CoCuSn₂ (P6̄m2) | DFT-r2SCAN (remark: without LO-TO splitting) | highest-frequency Γ mode without LO–TO splitting 235 cm^-1